DFT results

| compound | space group | theory | result |
|---|---|---|---|
| Mo₄Cr₉ | R3̄m | r2SCAN | D_calc 8.467 g cm⁻³; average nearest-neighbor distance ⟨dNN⟩ 2.446 Å; unit cell dimension a 4.718 Å; lattice constant c 25.99 Å; Mo–neighbour distance averaged over the 15 closest atoms 2.805 Å |
| PdFe₂Cu₂Ni₂ | P1̄ | r2SCAN | D_calc 9.183 g cm⁻³; average nearest-neighbor distance ⟨dNN⟩ 2.475 Å; unit cell dimension a 4.344 Å; length of lattice vector b 4.458 Å; lattice constant c 4.527 Å; Cu–neighbour distance averaged over the 12 closest atoms 2.566 Å |
| La2Fe2CSi2 | C2/m | r2SCAN | D_calc 6.112 g cm⁻³; average nearest-neighbor distance ⟨dNN⟩ 2.192 Å; unit cell dimension a 10.93 Å; length of lattice vector b 3.998 Å; lattice constant c 7.110 Å; cell angle beta (conventional cell) 126.8 degrees |
| BeAg₂SiTe₃Se | P1 | HSE06 | D_calc 5.589 g cm⁻³; average nearest-neighbor distance ⟨dNN⟩ 2.443 Å; unit cell dimension a 6.126 Å; length of lattice vector b 6.231 Å; lattice constant c 7.009 Å; Te–neighbour distance averaged over the 4 closest atoms 2.639 Å |